Relaxed structures from a DFT study of these cases:
- bis(1-dimethylamino-2-propoxo)copper adsorbed on bare TiN(100)
- the reaction Cu(dmap)2 → Cu(dmap)* + dmap* (Cu(dmap)2 = bis(1-dimethylamino-2-propoxo)copper) on bare TiN(100)
- the reaction Cu(dmap)2 → C10H23CuN2O2* + H* (by C-H scission, with the H going to the surface's N; Cu(dmap)2 = bis(1-dimethylamino-2-propoxo)copper) on bare TiN(100)

They can include metastable forms and reference structures, such as a clean host or a free molecule. Learned potentials proposed many of the starting structures, and made any amorphous part.

A slab (C10CuH24N82O2Ti80), relaxed in r2SCAN+rVV10 with the first 80 atoms held:
199
Lattice="13.3585 0 0 0 13.3585 0 0 0 30" pbc="T T F"
N 0 0 6
N 6.679 0 6
Ti 4.676 0.668 6
Ti 11.355 0.668 6
N 2.672 1.336 6
N 9.351 1.336 6
Ti 0.668 2.004 6
Ti 7.347 2.004 6
N 5.343 2.672 6
N 12.023 2.672 6
Ti 3.34 3.34 6
Ti 10.019 3.34 6
N 1.336 4.008 6
N 8.015 4.008 6
Ti 6.011 4.676 6
Ti 12.691 4.676 6
N 4.008 5.343 6
N 10.687 5.343 6
Ti 2.004 6.011 6
Ti 8.683 6.011 6
N 0 6.679 6
N 6.679 6.679 6
Ti 4.676 7.347 6
Ti 11.355 7.347 6
N 2.672 8.015 6
N 9.351 8.015 6
Ti 0.668 8.683 6
Ti 7.347 8.683 6
N 5.343 9.351 6
N 12.023 9.351 6
Ti 3.34 10.019 6
Ti 10.019 10.019 6
N 1.336 10.687 6
N 8.015 10.687 6
Ti 6.011 11.355 6
Ti 12.691 11.355 6
N 4.008 12.023 6
N 10.687 12.023 6
Ti 2.004 12.691 6
Ti 8.683 12.691 6
Ti 0 0 8.112
Ti 6.679 0 8.112
N 4.676 0.668 8.112
N 11.355 0.668 8.112
Ti 2.672 1.336 8.112
Ti 9.351 1.336 8.112
N 0.668 2.004 8.112
N 7.347 2.004 8.112
Ti 5.343 2.672 8.112
Ti 12.023 2.672 8.112
N 3.34 3.34 8.112
N 10.019 3.34 8.112
Ti 1.336 4.008 8.112
Ti 8.015 4.008 8.112
N 6.011 4.676 8.112
N 12.691 4.676 8.112
Ti 4.008 5.343 8.112
Ti 10.687 5.343 8.112
N 2.004 6.011 8.112
N 8.683 6.011 8.112
Ti 0 6.679 8.112
Ti 6.679 6.679 8.112
N 4.676 7.347 8.112
N 11.355 7.347 8.112
Ti 2.672 8.015 8.112
Ti 9.351 8.015 8.112
N 0.668 8.683 8.112
N 7.347 8.683 8.112
Ti 5.343 9.351 8.112
Ti 12.023 9.351 8.112
N 3.34 10.019 8.112
N 10.019 10.019 8.112
Ti 1.336 10.687 8.112
Ti 8.015 10.687 8.112
N 6.011 11.355 8.112
N 12.691 11.355 8.112
Ti 4.008 12.023 8.112
Ti 10.687 12.023 8.112
N 2.004 12.691 8.112
N 8.683 12.691 8.112
N 0.002 0.001 10.237
N 6.681 0.001 10.236
Ti 4.676 0.673 10.225
Ti 11.355 0.67 10.229
N 2.675 1.344 10.244
N 9.355 1.334 10.236
Ti 0.674 2.025 10.23
Ti 7.357 2.003 10.221
N 5.338 2.674 10.248
N 12.022 2.671 10.23
Ti 10.024 3.338 10.222
Ti 3.325 3.374 10.229
N 8.013 4.01 10.238
Ti 5.991 4.677 10.222
Ti 12.707 4.668 10.222
N 10.692 5.342 10.233
Ti 2.02 5.996 10.239
Ti 8.686 6.013 10.22
N 0.003 6.68 10.24
N 6.675 6.68 10.235
Ti 4.649 7.335 10.235
Ti 11.348 7.352 10.224
N 9.349 8.016 10.235
Ti 0.689 8.68 10.236
Ti 7.351 8.684 10.221
N 5.343 9.346 10.234
N 12.027 9.347 10.237
Ti 3.335 10.006 10.229
Ti 10.016 10.02 10.222
N 1.336 10.684 10.232
N 8.015 10.687 10.236
Ti 12.688 11.346 10.223
Ti 6.016 11.357 10.22
N 4.009 12.019 10.235
N 10.688 12.023 10.237
Ti 2.003 12.683 10.225
Ti 8.685 12.687 10.223
N 1.333 4.011 10.275
N 4.009 5.346 10.271
N 2.669 8.009 10.252
Ti 2.669 1.3 12.234
Ti 9.345 1.334 12.233
Ti 5.389 2.654 12.242
Ti 12.009 2.662 12.234
Ti 8.029 4.009 12.228
Ti 10.681 5.348 12.222
Ti 6.695 6.678 12.224
Ti 13.349 6.689 12.226
Ti 9.351 8.016 12.232
Ti 5.352 9.354 12.22
Ti 12.019 9.352 12.231
Ti 1.34 10.694 12.229
Ti 8.015 10.687 12.233
Ti 4.019 12.018 12.224
Ti 10.688 12.024 12.233
Ti 13.354 13.348 12.224
Ti 6.684 13.351 12.231
N 0.66 1.983 12.348
N 3.363 3.323 12.346
N 6.035 4.675 12.345
N 1.98 6.018 12.333
Ti 2.661 8.018 12.339
N 4.683 0.659 12.383
N 11.354 0.661 12.394
N 7.355 2.002 12.401
N 10.017 3.34 12.39
Ti 1.248 4.018 12.442
N 12.663 4.685 12.355
Ti 4.034 5.408 12.438
N 8.684 6.012 12.392
N 4.693 7.359 12.361
N 11.349 7.352 12.394
N 0.657 8.688 12.386
N 7.352 8.686 12.392
N 3.348 10.025 12.374
N 10.02 10.019 12.39
N 6.015 11.353 12.393
N 12.688 11.353 12.393
N 2.006 12.687 12.412
N 8.686 12.687 12.392
Cu 3.321 3.275 14.246
O 1.278 3.961 14.437
O 3.969 5.32 14.4
H 12.472 2.157 14.61
N 2.632 7.973 14.785
H 4.718 8.091 14.758
H 1.378 9.66 14.801
H 0.609 7.465 14.914
H 3.119 10.022 14.907
H 12.051 3.856 14.984
H 1.719 6.071 14.951
H 3.369 0.361 15.076
H 1.302 1.311 15.05
H 6.374 6.37 15.1
C 2.332 9.343 15.233
C 12.59 2.974 15.334
C 1.566 7.093 15.293
C 3.948 7.603 15.363
C 0.708 3.315 15.526
C 4.264 6.105 15.506
C 1.485 2.033 15.853
N 2.954 2.248 15.912
C 5.734 5.963 15.892
C 3.637 0.943 15.959
H 4.716 1.097 15.954
H 5.984 4.907 16.005
H 12.134 2.637 16.268
H 2.245 9.379 16.329
H 0.768 3.992 16.399
H 3.659 5.743 16.354
H 1.525 7.127 16.393
H 4.015 8.017 16.382
H 1.138 1.596 16.803
H 5.968 6.487 16.823
H 3.35 0.389 16.865
C 3.311 3.014 17.117
H 4.386 3.191 17.125
H 2.798 3.972 17.108
H 3.027 2.461 18.024

A slab (C10CuH24N82O2Ti80), relaxed in r2SCAN+rVV10 with the first 80 atoms held:
199
Lattice="13.3585 0 0 0 13.3585 0 0 0 30" pbc="T T F"
N 0 0 6
N 6.679 0 6
Ti 4.676 0.668 6
Ti 11.355 0.668 6
N 2.672 1.336 6
N 9.351 1.336 6
Ti 0.668 2.004 6
Ti 7.347 2.004 6
N 5.343 2.672 6
N 12.023 2.672 6
Ti 3.34 3.34 6
Ti 10.019 3.34 6
N 1.336 4.008 6
N 8.015 4.008 6
Ti 6.011 4.676 6
Ti 12.691 4.676 6
N 4.008 5.343 6
N 10.687 5.343 6
Ti 2.004 6.011 6
Ti 8.683 6.011 6
N 0 6.679 6
N 6.679 6.679 6
Ti 4.676 7.347 6
Ti 11.355 7.347 6
N 2.672 8.015 6
N 9.351 8.015 6
Ti 0.668 8.683 6
Ti 7.347 8.683 6
N 5.343 9.351 6
N 12.023 9.351 6
Ti 3.34 10.019 6
Ti 10.019 10.019 6
N 1.336 10.687 6
N 8.015 10.687 6
Ti 6.011 11.355 6
Ti 12.691 11.355 6
N 4.008 12.023 6
N 10.687 12.023 6
Ti 2.004 12.691 6
Ti 8.683 12.691 6
Ti 0 0 8.112
Ti 6.679 0 8.112
N 4.676 0.668 8.112
N 11.355 0.668 8.112
Ti 2.672 1.336 8.112
Ti 9.351 1.336 8.112
N 0.668 2.004 8.112
N 7.347 2.004 8.112
Ti 5.343 2.672 8.112
Ti 12.023 2.672 8.112
N 3.34 3.34 8.112
N 10.019 3.34 8.112
Ti 1.336 4.008 8.112
Ti 8.015 4.008 8.112
N 6.011 4.676 8.112
N 12.691 4.676 8.112
Ti 4.008 5.343 8.112
Ti 10.687 5.343 8.112
N 2.004 6.011 8.112
N 8.683 6.011 8.112
Ti 0 6.679 8.112
Ti 6.679 6.679 8.112
N 4.676 7.347 8.112
N 11.355 7.347 8.112
Ti 2.672 8.015 8.112
Ti 9.351 8.015 8.112
N 0.668 8.683 8.112
N 7.347 8.683 8.112
Ti 5.343 9.351 8.112
Ti 12.023 9.351 8.112
N 3.34 10.019 8.112
N 10.019 10.019 8.112
Ti 1.336 10.687 8.112
Ti 8.015 10.687 8.112
N 6.011 11.355 8.112
N 12.691 11.355 8.112
Ti 4.008 12.023 8.112
Ti 10.687 12.023 8.112
N 2.004 12.691 8.112
N 8.683 12.691 8.112
N 6.681 0 10.232
N 13.351 0.003 10.231
Ti 4.682 0.667 10.229
Ti 11.324 0.676 10.231
N 2.674 1.336 10.236
Ti 0.668 2.004 10.22
Ti 7.376 1.988 10.23
N 5.348 2.67 10.237
N 12.022 2.672 10.238
Ti 3.332 3.344 10.221
Ti 10.013 3.325 10.223
N 1.333 4.008 10.237
N 8.013 4.008 10.238
Ti 6.007 4.673 10.224
Ti 12.691 4.679 10.226
N 4.007 5.343 10.236
N 10.686 5.341 10.237
Ti 2.005 6.011 10.225
Ti 8.683 6.012 10.222
N 0.001 6.679 10.237
N 6.681 6.682 10.237
Ti 4.675 7.344 10.225
Ti 11.358 7.348 10.221
N 2.674 8.015 10.237
N 9.352 8.015 10.238
Ti 0.673 8.678 10.222
Ti 7.351 8.7 10.226
N 5.343 9.352 10.237
N 12.018 9.352 10.237
Ti 3.339 10.02 10.222
Ti 9.991 10.031 10.228
N 1.338 10.685 10.233
Ti 6.046 11.35 10.233
Ti 12.697 11.352 10.216
N 4.015 12.02 10.234
N 10.684 12.023 10.242
Ti 2.003 12.692 10.219
N 9.35 1.332 10.277
N 8.018 10.69 10.28
Ti 8.678 12.691 10.255
Ti 0.017 0.002 12.218
Ti 6.656 0.011 12.239
Ti 2.674 1.337 12.231
Ti 5.335 2.683 12.225
Ti 12.033 2.674 12.23
Ti 1.336 4.006 12.234
Ti 8.006 4.015 12.232
Ti 4.008 5.345 12.233
Ti 10.687 5.348 12.228
Ti 0 6.678 12.234
Ti 6.678 6.673 12.228
Ti 2.671 8.016 12.234
Ti 9.359 8.009 12.232
Ti 5.33 9.349 12.23
Ti 12.029 9.337 12.224
Ti 1.334 10.685 12.227
Ti 3.986 12.022 12.221
Ti 10.731 12.008 12.239
N 5.993 11.351 12.347
N 4.664 0.671 12.381
N 11.374 0.672 12.361
N 0.669 2.005 12.391
N 7.325 2.017 12.357
N 3.337 3.342 12.39
N 10.025 3.358 12.365
N 6.007 4.678 12.391
N 12.693 4.677 12.391
N 2.003 6.011 12.39
N 8.682 6.012 12.392
N 4.673 7.345 12.392
N 11.358 7.345 12.39
N 0.67 8.68 12.392
N 7.342 8.67 12.367
N 3.338 10.018 12.39
N 10.037 10.002 12.366
N 12.696 11.352 12.378
N 2.004 12.69 12.393
N 8.675 12.689 12.393
Ti 9.354 1.399 12.474
Ti 8.007 10.631 12.486
Cu 9.167 12.545 14.324
H 6.135 12.574 14.355
O 9.26 1.406 14.45
O 7.966 10.733 14.474
H 5.952 10.44 14.713
H 12.241 13.331 14.72
H 11.239 1.837 14.837
H 6.525 0.892 14.89
H 7.075 8.258 14.963
H 12.165 11.58 14.969
H 9.885 3.862 15.23
C 6.16 13.267 15.202
C 6.894 10.38 15.298
C 10.261 1.754 15.355
C 11.995 12.549 15.438
H 5.115 0.014 15.55
C 7.042 8.95 15.806
N 10.583 12.677 15.832
C 9.958 3.096 16.005
N 7.042 12.719 16.215
H 12.647 12.649 16.318
C 10.361 0.66 16.418
H 7.975 8.854 16.367
H 10.417 10.656 16.372
H 9.001 3.05 16.531
H 6.209 8.671 16.457
C 6.742 11.324 16.504
H 10.738 3.39 16.712
C 10.3 11.638 16.832
H 9.408 0.628 16.946
H 5.713 11.207 16.898
H 11.159 0.884 17.142
H 7.209 1.198 17.193
H 9.274 11.744 17.171
H 7.418 10.999 17.302
C 6.95 0.163 17.422
H 10.982 11.724 17.69
H 5.933 0.151 17.851
H 7.639 13.145 18.183

A slab (C10CuH24N82O2Ti80), relaxed in r2SCAN+rVV10 with the first 80 atoms held:
199
Lattice="13.3585 0 0 0 13.3585 0 0 0 30" pbc="T T F"
N 0 0 6
N 6.679 0 6
Ti 4.676 0.668 6
Ti 11.355 0.668 6
N 2.672 1.336 6
N 9.351 1.336 6
Ti 0.668 2.004 6
Ti 7.347 2.004 6
N 5.343 2.672 6
N 12.023 2.672 6
Ti 3.34 3.34 6
Ti 10.019 3.34 6
N 1.336 4.008 6
N 8.015 4.008 6
Ti 6.011 4.676 6
Ti 12.691 4.676 6
N 4.008 5.343 6
N 10.687 5.343 6
Ti 2.004 6.011 6
Ti 8.683 6.011 6
N 0 6.679 6
N 6.679 6.679 6
Ti 4.676 7.347 6
Ti 11.355 7.347 6
N 2.672 8.015 6
N 9.351 8.015 6
Ti 0.668 8.683 6
Ti 7.347 8.683 6
N 5.343 9.351 6
N 12.023 9.351 6
Ti 3.34 10.019 6
Ti 10.019 10.019 6
N 1.336 10.687 6
N 8.015 10.687 6
Ti 6.011 11.355 6
Ti 12.691 11.355 6
N 4.008 12.023 6
N 10.687 12.023 6
Ti 2.004 12.691 6
Ti 8.683 12.691 6
Ti 0 0 8.112
Ti 6.679 0 8.112
N 4.676 0.668 8.112
N 11.355 0.668 8.112
Ti 2.672 1.336 8.112
Ti 9.351 1.336 8.112
N 0.668 2.004 8.112
N 7.347 2.004 8.112
Ti 5.343 2.672 8.112
Ti 12.023 2.672 8.112
N 3.34 3.34 8.112
N 10.019 3.34 8.112
Ti 1.336 4.008 8.112
Ti 8.015 4.008 8.112
N 6.011 4.676 8.112
N 12.691 4.676 8.112
Ti 4.008 5.343 8.112
Ti 10.687 5.343 8.112
N 2.004 6.011 8.112
N 8.683 6.011 8.112
Ti 0 6.679 8.112
Ti 6.679 6.679 8.112
N 4.676 7.347 8.112
N 11.355 7.347 8.112
Ti 2.672 8.015 8.112
Ti 9.351 8.015 8.112
N 0.668 8.683 8.112
N 7.347 8.683 8.112
Ti 5.343 9.351 8.112
Ti 12.023 9.351 8.112
N 3.34 10.019 8.112
N 10.019 10.019 8.112
Ti 1.336 10.687 8.112
Ti 8.015 10.687 8.112
N 6.011 11.355 8.112
N 12.691 11.355 8.112
Ti 4.008 12.023 8.112
Ti 10.687 12.023 8.112
N 2.004 12.691 8.112
N 8.683 12.691 8.112
N 13.355 0.001 10.235
Ti 4.673 0.667 10.224
Ti 11.355 0.673 10.226
N 2.672 1.336 10.236
N 9.349 1.333 10.237
Ti 0.668 2.003 10.223
Ti 7.348 2.007 10.223
N 5.344 2.675 10.238
N 12.023 2.672 10.237
Ti 3.338 3.336 10.224
Ti 10.02 3.34 10.22
N 1.339 4.008 10.237
N 8.016 4.009 10.238
Ti 6.016 4.69 10.225
Ti 12.698 4.67 10.222
N 4.008 5.345 10.238
N 10.684 5.343 10.235
Ti 2.005 6.015 10.226
Ti 8.657 6.022 10.225
N 0.005 6.678 10.233
Ti 4.708 7.349 10.241
Ti 11.366 7.343 10.212
N 2.68 8.012 10.227
N 9.348 8.016 10.233
Ti 0.671 8.683 10.22
N 12.017 9.355 10.228
Ti 3.352 10.012 10.228
Ti 9.989 10.03 10.229
N 1.339 10.689 10.228
Ti 6.035 11.329 10.24
Ti 12.687 11.357 10.217
N 4.013 12.02 10.237
N 10.684 12.025 10.237
Ti 1.998 12.697 10.22
Ti 8.675 12.675 10.225
N 6.676 13.357 10.239
N 6.682 6.683 10.28
Ti 7.335 8.691 10.262
N 5.343 9.349 10.261
N 8.012 10.683 10.277
Ti 6.67 0.011 12.233
Ti 13.357 0.002 12.232
Ti 2.671 1.335 12.233
Ti 9.351 1.34 12.229
Ti 5.342 2.668 12.231
Ti 12.022 2.671 12.233
Ti 1.336 4.009 12.235
Ti 8.021 4.003 12.234
Ti 4 5.34 12.229
Ti 10.694 5.327 12.223
Ti 13.357 6.677 12.227
Ti 2.644 8.011 12.224
Ti 9.419 7.994 12.22
Ti 12.043 9.356 12.215
Ti 1.332 10.697 12.215
Ti 4.006 12.036 12.224
Ti 10.697 12.025 12.229
Ti 5.29 9.335 12.322
N 3.32 10.032 12.344
N 4.672 0.671 12.394
N 11.356 0.671 12.392
N 0.668 2.004 12.389
N 7.347 2.004 12.393
N 3.337 3.337 12.39
N 10.023 3.338 12.389
N 6.007 4.663 12.379
N 12.693 4.671 12.392
N 2.001 6.006 12.395
N 8.704 5.996 12.363
N 4.653 7.336 12.351
N 11.364 7.344 12.381
N 0.667 8.687 12.394
N 7.348 8.687 12.379
N 10.043 10.023 12.358
N 5.986 11.367 12.366
N 12.69 11.358 12.39
N 2 12.694 12.392
N 8.687 12.708 12.37
Ti 6.675 6.631 12.467
Ti 8.007 10.749 12.454
Cu 7.946 8.561 14.27
O 6.685 6.822 14.444
H 2.584 9.44 14.545
O 7.905 10.742 14.46
H 3.051 7.722 14.703
H 10.918 9.421 14.739
H 4.685 6.523 14.764
H 4.079 11.149 14.922
H 9.863 11.247 14.865
H 10.9 7.671 14.999
N 4.608 9.122 15.002
C 3.2 8.734 15.099
H 8.431 13.224 15.227
C 5.594 6.815 15.319
H 5.777 10.832 15.345
C 8.882 11.134 15.371
C 10.697 8.636 15.462
C 4.749 10.499 15.491
N 9.277 8.715 15.849
C 5.379 8.223 15.879
H 6.015 4.817 15.971
H 6.37 8.67 16.024
C 8.528 12.469 16.01
H 2.861 8.721 16.148
H 11.34 8.764 16.345
C 5.801 5.787 16.424
H 9.149 6.687 16.375
C 9.004 10.047 16.439
H 7.572 12.394 16.534
H 4.468 10.577 16.555
H 9.295 12.797 16.716
C 9.024 7.663 16.844
H 4.887 8.182 16.868
H 4.909 5.692 17.049
H 8.043 9.987 16.96
H 6.644 6.053 17.064
H 8.003 7.744 17.21
H 9.781 10.292 17.178
H 9.715 7.754 17.693

A slab (C10CuH24N82O2Ti80), relaxed in r2SCAN+rVV10 with the first 80 atoms held:
199
Lattice="13.3585 0 0 0 13.3585 0 0 0 30" pbc="T T F"
N 0 0 6
N 6.679 0 6
Ti 4.676 0.668 6
Ti 11.355 0.668 6
N 2.672 1.336 6
N 9.351 1.336 6
Ti 0.668 2.004 6
Ti 7.347 2.004 6
N 5.343 2.672 6
N 12.023 2.672 6
Ti 3.34 3.34 6
Ti 10.019 3.34 6
N 1.336 4.008 6
N 8.015 4.008 6
Ti 6.011 4.676 6
Ti 12.691 4.676 6
N 4.008 5.343 6
N 10.687 5.343 6
Ti 2.004 6.011 6
Ti 8.683 6.011 6
N 0 6.679 6
N 6.679 6.679 6
Ti 4.676 7.347 6
Ti 11.355 7.347 6
N 2.672 8.015 6
N 9.351 8.015 6
Ti 0.668 8.683 6
Ti 7.347 8.683 6
N 5.343 9.351 6
N 12.023 9.351 6
Ti 3.34 10.019 6
Ti 10.019 10.019 6
N 1.336 10.687 6
N 8.015 10.687 6
Ti 6.011 11.355 6
Ti 12.691 11.355 6
N 4.008 12.023 6
N 10.687 12.023 6
Ti 2.004 12.691 6
Ti 8.683 12.691 6
Ti 0 0 8.112
Ti 6.679 0 8.112
N 4.676 0.668 8.112
N 11.355 0.668 8.112
Ti 2.672 1.336 8.112
Ti 9.351 1.336 8.112
N 0.668 2.004 8.112
N 7.347 2.004 8.112
Ti 5.343 2.672 8.112
Ti 12.023 2.672 8.112
N 3.34 3.34 8.112
N 10.019 3.34 8.112
Ti 1.336 4.008 8.112
Ti 8.015 4.008 8.112
N 6.011 4.676 8.112
N 12.691 4.676 8.112
Ti 4.008 5.343 8.112
Ti 10.687 5.343 8.112
N 2.004 6.011 8.112
N 8.683 6.011 8.112
Ti 0 6.679 8.112
Ti 6.679 6.679 8.112
N 4.676 7.347 8.112
N 11.355 7.347 8.112
Ti 2.672 8.015 8.112
Ti 9.351 8.015 8.112
N 0.668 8.683 8.112
N 7.347 8.683 8.112
Ti 5.343 9.351 8.112
Ti 12.023 9.351 8.112
N 3.34 10.019 8.112
N 10.019 10.019 8.112
Ti 1.336 10.687 8.112
Ti 8.015 10.687 8.112
N 6.011 11.355 8.112
N 12.691 11.355 8.112
Ti 4.008 12.023 8.112
Ti 10.687 12.023 8.112
N 2.004 12.691 8.112
N 8.683 12.691 8.112
N 0.002 0.003 10.239
N 6.68 0 10.238
Ti 4.678 0.671 10.226
Ti 11.357 0.666 10.226
N 2.672 1.336 10.239
N 9.354 1.336 10.238
Ti 0.675 2.024 10.231
Ti 7.352 2.002 10.224
N 5.339 2.675 10.238
N 12.023 2.672 10.24
Ti 3.313 3.347 10.226
Ti 10.018 3.342 10.226
N 8.016 4.007 10.236
Ti 6.016 4.674 10.225
Ti 12.717 4.669 10.228
N 4.008 5.343 10.234
N 10.694 5.342 10.234
Ti 1.999 6.007 10.228
Ti 8.683 6.012 10.222
N 0 6.68 10.241
N 6.672 6.681 10.237
Ti 11.355 7.347 10.228
Ti 4.651 7.358 10.226
N 9.352 8.016 10.237
Ti 0.691 8.673 10.224
Ti 7.347 8.682 10.224
N 12.027 9.348 10.24
N 5.343 9.351 10.239
Ti 3.336 10.004 10.229
Ti 10.014 10.022 10.223
N 1.336 10.686 10.24
N 8.012 10.687 10.238
Ti 6.009 11.356 10.227
Ti 12.688 11.352 10.225
N 4.006 12.021 10.24
N 10.687 12.023 10.238
Ti 2.004 12.691 10.226
Ti 8.683 12.691 10.226
N 1.337 4.011 10.269
N 2.67 8.011 10.263
Ti 6.68 0 12.235
Ti 2.676 1.339 12.234
Ti 9.351 1.336 12.236
Ti 5.351 2.669 12.229
Ti 12.018 2.671 12.233
Ti 8.015 4.006 12.233
Ti 4.008 5.343 12.221
Ti 10.676 5.35 12.222
Ti 0.005 6.683 12.247
Ti 6.689 6.676 12.226
Ti 9.35 8.017 12.232
Ti 5.346 9.35 12.234
Ti 12.018 9.354 12.23
Ti 1.334 10.683 12.235
Ti 8.015 10.687 12.235
Ti 4.007 12.027 12.234
Ti 10.686 12.023 12.235
Ti 13.357 13.351 12.23
N 2.008 6.003 12.323
N 4.677 0.668 12.393
N 11.355 0.667 12.393
N 0.666 1.998 12.374
N 7.349 2.004 12.393
N 3.357 3.334 12.365
N 10.019 3.34 12.393
N 6.013 4.676 12.392
N 12.673 4.676 12.353
N 8.683 6.012 12.395
N 4.693 7.344 12.358
N 11.353 7.348 12.389
Ti 2.671 8.028 12.413
N 0.651 8.692 12.355
N 7.347 8.684 12.392
N 3.341 10.027 12.385
N 10.017 10.019 12.393
N 6.012 11.356 12.392
N 12.689 11.355 12.392
N 2.003 12.692 12.393
N 8.683 12.691 12.392
Ti 1.34 3.998 12.463
O 1.326 4.168 14.446
O 2.591 7.83 14.419
H 11.946 5.282 14.652
H 12.827 3.357 14.815
H 4.298 8.899 14.792
H 1.097 1.515 14.884
H 3.954 4.482 14.935
H 4.848 6.624 14.857
Cu 1.489 6.341 14.982
C 0.45 3.52 15.312
H 11.765 6.932 15.268
C 3.582 8.243 15.322
C 11.962 5.898 15.552
C 0.97 2.159 15.756
C 4.397 7.028 15.768
C 4.092 4.65 16.005
H 2.491 9.956 16.006
H 11.182 5.552 16.247
N 13.291 5.802 16.176
H 1.937 2.265 16.253
H 5.159 4.529 16.259
H 0.273 1.672 16.444
N 3.588 5.967 16.385
H 5.219 7.334 16.435
C 2.951 9.064 16.436
H 3.522 3.878 16.523
C 0.222 4.403 16.541
H 2.164 8.49 16.93
H 1.14 4.411 17.135
H 13.095 7.673 17.106
H 12.767 3.997 17.163
H 3.69 9.376 17.179
C 13.294 6.638 17.384
C 3.602 6.08 17.84
H 0.91 6.58 17.866
H 12.522 6.304 18.093
H 4.616 5.929 18.247
H 3.256 7.064 18.151
H 2.948 5.323 18.278
